Computed values

crystal, symmetry, system, theory, result, lab value
cubic SrSnO3, Pm-3m, -, r2SCAN meta-GGA, D_calc 6.30 g cm⁻³; decomposition energy ΔEd (compound minus competing phases) 36 meV per atom; atomization energy per atom 5.13 eV/atom, "SrSnO3 (orthorhombic, Pnma): density 6.56 g/cm³ (powder, X-ray density)"
Zr3Os3GeP2, P-62m, -, r2SCAN meta-GGA, magnetic moment 0.00 Bohr magnetons per atom, -
monoclinic Li₄BaSrCaSi₂N₆, C2, -, r2SCAN meta-GGA, cell volume per atom 12.2 Å^3/atom, -
tetragonal BaSrPtGaO₂, P4/nmm, -, r2SCAN meta-GGA, incompressibility 89 GPa, -
Cs2Ca6Au2PbSb3, P4mm, -, r2SCAN+rVV10, D_calc 5.24 g cm⁻³; decomposition energy ΔEd (compound minus competing phases) 86 meV per atom; atomization energy per atom 3.30 eV/atom; Fermi-level density of states 0.28 per eV per atom, -
Ba2BiI, C2/c, -, r2SCAN+rVV10, incompressibility 24 GPa, -
trigonal Na₆WO₄(O₂)₂, P31m, -, r2SCAN meta-GGA, magnetic moment 0.00 Bohr magnetons per atom, -
trigonal Ta₄Pt₂C₃, P3̄m1, no spin, r2SCAN meta-GGA, cell volume per atom 13.0 Å^3/atom, -